rhombohedral BiSbSeTe₂ in #160 (+2.4% uniaxial strain along [0001]) was studied in GW (G0W0 from PBEsol), where its calculated VBM–CBM gap equals 0.18 eV.